Simulation summary

With r2SCAN-D4//PBE0-D3(BJ), we obtain for the gas-phase reaction Si(CH3)3(N(C(CH3)(NCH3))(CH3)) → HMe-amd + Si(CH2)(CH3)2 (HMe-amd: N,N'-dimethylacetamidine) (remark: not checked against measurements) a Δ_rH(298 K) of 260.4 kJ mol⁻¹.

Calculations on the reaction Al(CH3)3F* + RhF5* → Al(CH3)2F* + Rh(CH3)F5* on Rh(111) with RPBE//rev-vdW-DF2 (remark: a bond is so stretched that an adsorbate may be little more than its pieces; a pose with a barely broken bond is lower; only an estimate, as no saddle converged; further bonds break past the saddle) yield an activation energy relative to the separately adsorbed reactants of 1.31 eV.

Calculations on an F atom (bonded to Si of the surface) of adsorbed atomic F on pristine (010) facet of Pnma NiSi (smallest lattice constant b) (coverage 0.89 per nm²) with PBEsol ΔSCF on r2SCAN+rVV10 geometries (remark: not checked against measurements; the thin slab distorts; the surface is metastable, as it has a lower form) yield a F 1s BE shift (after adding the work function of the surface without adsorbates, reference: F attached to H in HF vapor) of -4.48 eV.

With PBEsol with a finer k-mesh on r2SCAN+rVV10 geometries, we obtain for a zero-bias MIM junction of FE Hf0.5Zr0.5O2(001) (Pca2_1) with W(110) on both sides (8 cation planes thick, ordered alloy, bcc W strained to fit the film, abrupt single-domain model, polarization counted from cubic fluorite, with 1 O removed for each outermost cation at its top interface) (remark: not checked against measurements) a net energy change on reversing the polarization from down to up of 0.43 J m⁻².

With harmonic transition-state theory on RPBE//rev-vdW-DF2, we obtain for the dissociation of adsorbed CH3C(CH2)O into adsorbed CH3C(CH)O and H on Cu(111) a log10 of the forward rate constant in s⁻¹ at 200 °C of 2.2, a log10 of the forward rate constant in s⁻¹ at 300 °C of 4.1, a log10 of the forward rate constant in s⁻¹ at 400 °C of 5.4 and a log10 k_b (s⁻¹ per site, unit coverages) at 300 °C of 5.2.

Calculations on Si–O bond cleavage in the zirconium silicate cluster model Si(OH)3–OZr(OH)3 by F⁻ in aqueous solution (3 further explicit waters, etchant at 1 mol/L, an alternative to the lowest path found, associative path) with ωB97M-V/C-PCM//B3LYP-D4 (remark: this method missed its lab check; the metal has fewer neighbors than in many solids, so may react far more easily than its film; the metal may hold too few waters; forms with a further bridge, which can be much lower, were left out) yield a largest free energy barrier at 25 °C measured from the reactants or any preceding minimum of 72.0 kJ mol⁻¹.

With DFT (PBEsol), we obtain for Ba-doped tetragonal (P42/nmc) ZrO2 with Ba on 6.25% of cation sites and compensating vacancies on 3.12% of O sites (clamped to the polar phase's (111) plane at 0% biaxial strain, in its own lowest orientation, one quasi-random Zr30Ba2O62 cell) (remark: not checked against measurements; the tetragonal cell is distorted, and is tetragonal only on average) a tr(ε_∞)/3 of 5.48.

Calculations on o-HfO2 (Pca2₁, polar) ((111) film at -1% biaxial strain) with HSE06 on r2SCAN+rVV10 geometries (remark: not checked against measurements) yield a calculated electronic band gap of 6.15 eV.